Calculations on an O atom (bonded to 1 In and 2 Ga; 2.69 Å from the defect) at an O vacancy holding two H (charge 0; as two H on metals; the missing O was bonded to 2 In, 1 Ga and 1 Zn; nearest metals Ga at 1.7 Å, Zn at 2.1 Å, In at 2.5 Å, In at 2.8 Å and Ga at 2.9 Å) in InGaZnO₄ (amorphous, low density, 5.53 g/cm³) with DFT (r2SCAN) (remark: not checked against measurements; a learned potential made the glass; with the core hole its sign may differ) yield an initial-state O 1s binding energy relative to the average for oxygen in the defect-free film of 0.62 eV and an initial-state O 1s core-level binding energy shift relative to the same atom in the defect-free structure of 0.14 eV.